{"formula": "amorphous InGaZnO4", "case": "O atom (bonded to 1 In, 2 Ga and 1 Zn at 1.90 to 2.20 Å), defect-free, quenched sample 4", "xc": "r2SCAN with semicore states", "remark": "such values missed their lab check; a learned potential made the glass", "¹⁷O quadrupole coupling C_Q (eQV_zz/h) [MHz]": -2.45}
{"formula": "hydroxylated α-cristobalite SiO2(101) (single silanols, 4.9 OH/nm²)", "case": "band of the rock of CH3 bonded to N (mixed with the antisymmetric deformation of CH3 bonded to N; the 2nd highest in wavenumber of 5 such; one mode per cell) at the reacting site after the step O-H* + SiMe2(NMe2)2 → O-SiMe(NMe2)2* + CH4, 1.6 nm² cell", "xc": "PBEsol", "remark": "not checked against measurements; the product may have lower forms", "integrated IR absorption intensity per cell, polarised along the surface normal [km/mol]": 0.5}
{"formula": "the reaction Cu(CH3C(O)CHC(CH2)O)(acac)* → Cu(acac)* + CH3C(O)CHC(CH2)O* on Al-terminated θ-CuAl2(001)", "case": "acac: acetylacetonate", "xc": "rev-vdW-DF2", "remark": "this method missed its lab check; the surface itself rearranges; a bond is so stretched that an adsorbate may be little more than its pieces", "forward barrier Ea,fwd, referenced to the adsorbed reactant [eV]": 0.46}
{"formula": "amorphous In-Ga-Zn oxide (In:Ga:Zn = 1:1:2)", "case": "O atom (bonded to 1 Ga and 2 Zn; 2.59 Å from the defect) at interstitial H (charge -1; as H on metal; nearest metals Ga at 1.6 Å, Ga at 2.4 Å, In at 2.4 Å, Zn at 2.5 Å and Zn at 3.2 Å)", "xc": "HSE06 on r2SCAN geometries", "remark": "such values missed their lab check; a learned potential made the glass; usually not the lowest form at this charge", "¹⁷O quadrupole coupling C_Q (eQV_zz/h) [MHz]": 3.82}
{"formula": "the aqueous cleavage of the Si-N bond of Si(NH2)2F-NH2 (a cluster model of silicon nitride) by HF with H3O⁺", "case": "3 further explicit waters, etchant at 1 mol/L, its parts already together, an alternative to the lowest path found, associative path", "xc": "DLPNO-CCSD(T)/CBS//B3LYP-D4 plus ωB97M-V/SMD solvation", "remark": "this method missed its lab check; ωB97M-V's Si-N barriers are far below those from measured etch rates", "Gibbs energy of activation at 25 °C taken as the largest increase from the reactants or any preceding minimum [kJ mol⁻¹]": 51.4}
{"formula": "4H-silicon carbide", "sg": "No. 186", "case": "Cl_C-O_i associate, in its lowest form at each charge", "xc": "DD-r2SCAN", "remark": "not checked against measurements", "relaxation volume in charge state 0 [Å^3]": 18.8, "strain derivative of the formation energy in charge state 0 under tensile biaxial strain in the (001) plane [meV/%]": -501, "rate of change of the formation energy with uniaxial-stress tensile strain along [100], q = 0, lowest value over orientations [meV/%]": -231, "strain derivative of the defect formation energy for uniaxial stress along [100] (tensile strain positive), charge state 0, maximum over defect orientations [meV/%]": -137}
{"formula": "perovskite cell of 8 BaTiO3 units with 2 of its barium atoms replaced by calcium", "case": "one quasi-random cell, stress-free, space group P4mm, pseudocubic axes a ≤ b ≤ c", "xc": "PBEsol", "remark": "the same calculation in PBEsol on the r2SCAN+rVV10 structure missed its lab check", "optical dielectric constant ε_opt (E ∥ a)": 6.24, "ion-clamped dielectric constant along b": 6.24, "ε∞ along c": 5.54}
{"formula": "scission of chemisorbed RuH2(PF3)2 into adsorbed RuH(PF3)2 and adsorbed H on CsCl-type RuSi(110) with Ru/Si termination", "xc": "harmonic transition-state theory on optB88-vdW//rev-vdW-DF2", "remark": "the same calculation in rev-vdW-DF2 missed its lab check on barriers", "lg(k_fwd/s⁻¹) at 200 °C": 8.7, "lg(k_fwd/s⁻¹) at 300 °C": 9.5, "lg(k_fwd/s⁻¹) at 400 °C": 10.0, "log10 kb (s⁻¹ per site, unit coverages) at 300 °C": 10.2}
{"formula": "shorted capacitor of wurtzite Al0.67Sc0.33N (0001) on Ti-ended TiN(111) and under Al(111)", "case": "8 cation planes thick, ordered alloy with zigzag chains of the rarer cation, rock-salt TiN and fcc Al strained to fit the film, abrupt single-domain model, polarized toward the top interface, at the interface that the polarization points away from", "xc": "r2SCAN+rVV10", "remark": "not checked against measurements; the bottom electrode is strained by up to 5.6%", "height of the first electrode layer above the film's outermost cations [Å]": 2.46, "buckling of the first electrode layer [Å]": 0.09, "net Bader charge on the half of the electrode adjacent to the interface [e/nm²]": 5.76, "average Bader charge of the film's outermost N atoms [e]": -2.18, "maximum protrusion of film nitrogen beyond the film's outermost cations [Å]": 0.85}
{"formula": "two-atom system of uncharged Ag and Pb in free space", "case": "lowest electronic state found, spin-unrestricted", "xc": "scalar-relativistic r2SCAN", "expectation value of S² at a separation of 0.4 Å": 0.76, "expectation value of S² at a separation of 0.45 Å": 0.75, "expectation value of S² at a separation of 0.5 Å": 0.76, "expectation value of S² at a separation of 0.6 Å": 1.73, "expectation value of S² at a separation of 0.7 Å": 0.76, "expectation value of S² at a separation of 0.8 Å": 0.75}
{"formula": "ZnTe", "sg": "F-43m", "case": "interstitial H, in its lowest form at each charge", "xc": "r²SCAN", "remark": "not checked against measurements", "(-1/+1) transition level above the valence band [eV]": 0.82, "pressure dependence of the (+1/-1) level above EV, d(ET − EV)/dP [meV/GPa]": -42, "pressure dependence of the (+1/-1) level depth below EC, d(EC − ET)/dP [meV/GPa]": 143}
{"formula": "copper", "sg": "No. 225", "case": "pair of substitutional zirconium (replacing copper) and interstitial carbon atoms, 108-site supercell, 2.10 Å apart, sharing 4 host neighbours, C beside 5 Cu", "xc": "RPBE on rescaled r2SCAN geometries", "remark": "not checked against measurements", "binding energy of the complex (positive if association is favoured) [eV]": 0.589}
{"formula": "splitting of surface-bound CH3CH2OH into surface-bound CH2CH2OH and one H adatom on Ru(0001) with C6H5C2H5 preadsorbed at an areal density of 1.3 nm⁻²", "case": "1.59 nm² cell, PhEt: ethylbenzene", "xc": "harmonic transition-state theory on RPBE//rev-vdW-DF2", "remark": "the reactant is unbound in this method, so this means little", "lg(k_fwd/s⁻¹) at 200 °C": -0.8, "lg(k_fwd/s⁻¹) at 300 °C": 1.5, "lg(k_fwd/s⁻¹) at 400 °C": 3.1}
{"formula": "F_i in a-In-Ga-Zn-O (In:Ga:Zn = 1:3:2)", "case": "at a site where it rests at charge -1 as a fluoride ion, with F bonded to Ga at 2.01 Å, Zn at 2.10 Å, Fermi level at the conduction band minimum, against ½F2", "xc": "r²SCAN", "remark": "a learned potential made the glass; not checked against measurements; one site in one model", "formation energy in charge state -1 [eV]": -3.04}
{"formula": "amorphous HfO2 at zero adsorbate coverage", "case": "ligand transfer O* + SO2Cl2 → O-SO2Cl* + Cl*, which hands Cl to a top Hf atom (originally bonded to 5 O), 1.19 nm² cell", "xc": "ωB97M-V//r2SCAN+rVV10", "remark": "not checked against measurements; one patch of a glass that a learned potential made; this method's largest rise lies between other states", "intrinsic activation energy (relative to the adsorbed reactant) [eV]": 0.51, "ETS − E_separated reactants [eV]": -0.62, "reverse barrier [eV]": 2.73, "overall barrier (largest rise from any state to a later one) [eV]": 0.60}
{"formula": "free-standing (100) slab of polar orthorhombic (Pca21) ZrO2 with 6 cation layers", "case": "polar axis c, 1×2 cell, bare, doped with 1 Si for Zr per 51 Å² cell, dopants in the outermost cation layer", "xc": "one-shot HSE06 on r2SCAN+rVV10 orbitals and geometries", "remark": "the same calculation in r2SCAN+rVV10 missed its lab check; includes the doped film's leaving its phase with the dopants in the middle", "E_seg (vs. middle of the slab, negative = favorable) [eV per Si]": -0.618}
{"formula": "reaction [SiO2(OH)2]²⁻ + C6H6O2 ⇌ [SiO(C6H4O2)(OH)2]²⁻ + H2O in aqueous solution", "case": "ligand, in any protonation state: catecholate", "xc": "PBE0-D3(BJ)/SMD//B3LYP-D4 with 12 explicit outer waters", "remark": "not checked against measurements, and ωB97M-V/SMD's mean absolute error on binding constants is 1.8 log units", "base-10 logarithm of the equilibrium constant at 25 °C": 1.8}
{"formula": "electron-attachment-induced fragmentation of vapor-phase SiOBr into SiO⁻ and neutral Br", "xc": "CCSD(T)//ωB97X-D3(BJ)", "remark": "not checked against measurements", "minimum energy thermochemically required for the reaction at 0 K [eV]": 1.03}
{"formula": "dissociative ionization of gaseous TeF2 into TeF + F⁺ + 2 e⁻ by electron impact", "xc": "ωB97M-V//ωB97X-D3(BJ)", "remark": "not checked against measurements", "minimum energy thermochemically required for the reaction at 0 K [eV]": 21.05}
{"formula": "dissociation of adsorbed SiH2F2 into adsorbed SiH2F and F on W(110)", "xc": "rev-vdW-DF2", "remark": "it probably has a faster way to split", "d(Si–F) at the transition state for the bond being cleaved [Å]": 2.29, "abs(ν_imag) at the TS, rigid slab [cm-1]": 207, "net Bader charge of the adsorbate at the transition state [e]": -1.04, "zero-point energy contribution to the forward activation barrier [eV]": -0.04}
{"formula": "titanium trialuminide", "sg": "No. 139", "case": "(110)-oriented surface, D022 structure, 16.2 Å slab, relaxed in the 1×1 cell, cut between atomic planes 1.35 Å apart, with Al outermost on one side and Ti and Al on the other, on the side cut with Ti and Al outermost, for the Al atom 0.15 Å below the outermost atom", "xc": "r²SCAN", "remark": "may depend on the slab's thickness; r2SCAN probably overstates the clean faces' magnetism", "outward displacement from the ideal bulk position [Å]": 0.96, "in-plane displacement from the bulk position [Å]": 1.40, "partial charge from Bader analysis [e]": -1.04, "d_min(Al-Al) [Å]": 2.511}
{"formula": "dimolybdenum carbide", "sg": "No. 60", "case": "diffusion of interstitial Cu, axes a < c < b", "xc": "RPBE on r2SCAN geometries", "remark": "not checked against measurements", "energy barrier for migration parallel to [001] [eV]": 1.48, "migration barrier in all three dimensions [eV]": 2.18, "solution energy at the highest saddle point, relative to bulk Cu [eV]": 5.42}
{"formula": "amorphous Ga-Zn-O with Ga:Zn = 1:1", "case": "Ga atom (neighbours O at 1.81, 1.83, 1.86 and 1.98 Å; nearest metal Zn at 2.98 Å; 2.7 Å from the defect) at interstitial H (charge +1; as a hydroxyl; nearest metals Zn at 2.4 Å, Zn at 2.4 Å, Zn at 2.5 Å, Ga at 2.6 Å and Ga at 2.7 Å)", "xc": "r²SCAN", "remark": "not checked against measurements; a learned potential made the glass; includes a lasting rearrangement of the glass; without the cell's charged background, about 0.2 eV higher per unit of positive charge; with the core hole its sign may differ", "Ga 1s binding energy shift in the initial-state approximation, relative to the Ga mean in the pristine film [eV]": 0.17, "initial-state contribution to the Ga 1s binding energy shift, referenced to the same atom with no defect present [eV]": 0.36}
{"formula": "Al2Lu", "sg": "No. 227", "case": "0.2 at.% excess Lu", "xc": "RPBE + transition-state theory with r2SCAN vibrations", "remark": "the same calculation in r2SCAN missed its lab check on diffusion in compounds; a lower path may exist", "activation energy for net-transport (non-tracer) diffusion of whole formula units at 300 °C [eV]": 1.71, "log10[Df.u. (cm² s⁻¹)] for net mass transport of complete formula units, not tracer diffusion, at 100 °C": -27.1, "log10[Df.u. (cm² s⁻¹)] for net mass transport of complete formula units, not tracer diffusion, at 300 °C": -19.0, "log10[Df.u. (cm² s⁻¹)] for net mass transport of complete formula units, not tracer diffusion, at 400 °C": -16.8}
{"formula": "gaseous GeMe3(OMe)", "case": "name: methoxytrimethylgermane", "xc": "ωB97X-D3(BJ)", "shortest Ge–C bond length (central atom to ligand) [Å]": 1.938, "maximum centre-to-ligand Ge–C distance [Å]": 1.949, "Ge–O distance [Å]": 1.795, "smallest carbon–germanium–carbon angle [deg]": 111, "max. bond angle C-Ge-C [deg]": 113, "smallest ∠(C–Ge–O) [deg]": 104}
{"formula": "otherwise H-covered Si(111)", "case": "reaction B2H6(g) → BH3* + BH3(g) (dissociative adsorption) at two neighbouring top atoms (bare Si and bare Si), 1.15 nm² cell", "xc": "r2SCAN+rVV10", "remark": "not checked against measurements", "precursor-state adsorption energy before reaction (negative = bound) [eV]": -0.27, "overall reaction energy, from separated reactants to separated products [eV]": 0.88}
{"formula": "SiH3CH3/NbSi2(10-12) (Si-terminated)", "xc": "r2SCAN+rVV10//rev-vdW-DF2", "remark": "the same calculation in rev-vdW-DF2 missed its lab check", "E_ads (negative if bound) [eV]": -0.91, "reaction energy to form it from the gases CH4, SiH4 and H2 [eV]": -0.65}
{"formula": "Al-doped polar orthorhombic (Pca2_1) ZrO2 with Al on 6.25% of cation sites, compensating vacancies on 1.56% and uncompensated vacancies on 1.56% of the O sites", "case": "stress-free, one quasi-random Zr30Al2O62 cell", "xc": "HSE06", "remark": "not checked against measurements; uncertain, as one strain is very soft", "bulk modulus (Voigt–Reuss–Hill average) [GPa]": 192, "Hill-averaged shear modulus [GPa]": 88}
{"formula": "0.5 ML O(3-fold hollow)/Mo(110)-(2×1)", "case": "N atom (in H3N2; bonded to 2 H and N, and to Mo of the surface) of the adsorbed product of the step N2H4 → NHNH2* + H* (N2H4 dissociates at a bond to H), coverage 0.89 per nm²", "xc": "r2SCAN on r2SCAN+rVV10 geometries", "remark": "the product may have lower forms", "initial-state Bader charge of N (no core hole) [e]": -0.82, "Bader atomic charge q(N) in the core-hole final state, hole charge counted [e]": -1.03, "Bader electron gain ΔN of the adsorbate in response to core ionization (overestimates the transferred charge)": 0.51}
{"formula": "dangling bond on a silicon atom with two Si and one O nearest neighbors, in the vicinity of the interface of the Si(001)/SiO2/Hf0.5Zr0.5O2 stack", "case": "0.5 Å into the Si from interface 4, the lower (001) face of Si against SiO2, total charge 0, reaction: Si• + H2 → Si-H + H", "xc": "r²SCAN", "remark": "one path at one site in one model; the released atom ends up bonded, not free; the same calculation in HSE06 missed its lab check", "activation barrier in the forward direction [eV]": 1.08, "reverse barrier [eV]": 1.44, "reaction energy [eV]": -0.36}
{"formula": "Sc-substituted GaN (layered hexagonal, no buckling allowed, 41.7 cation% Sc in total, packed plane by plane into adjoining basal planes)", "case": "stress-free, Ga28Sc20N48 cell", "xc": "LDA", "a-axis lattice constant [Å]": 3.497, "unit-cell edge c [Å]": 4.361}
{"formula": "amorphous Al2O3 with 7.2 OH/nm²", "case": "reaction O-H* + HfCp2Cl2 → O-Hf(C5H5)Cl2* + CpH (HfCp2Cl2 = dichlorobis(cyclopentadienyl)hafnium), 1.11 nm² cell", "xc": "optB88-vdW//r2SCAN+rVV10", "remark": "not checked against measurements; one patch of a glass that a learned potential made; the slab has a lower form", "E(adsorbed products) − E(separated reactants) [eV]": -1.70, "energy of the separated products relative to the separated reactants [eV]": -1.02, "energy cost of desorbing the volatile by-product [eV]": 0.68}